According to r2SCAN+D4+SOC, orthorhombic Ba2 Bi1 In1 S5 (space group Cmc21) (remark: doubtful: it includes the strain energy of another functional's geometry) has a formation energy of -1.53 eV/atom.